Simulation summary

At the HSE level, interstitial Ir in wurtzite GaN (P63mc) (charge +2, spin 1/2, about Cs symmetry, nucleus: Ir with 3 N at 1.74 to 2.18 Å and 4 Ga at 2.33 to 2.73 Å, part of the defect and with the most spin) (remark: transition-metal guests' couplings missed their lab check; this charge is never the stable one; the orbital term is left out, and may be large; the isotropic part lacks core polarization; in a test radical the isotropic part was over 25% off the all-electron value) shows an axial ¹⁹³Ir hyperfine coupling b (A∥ = a + 2b) of -18.3 MHz.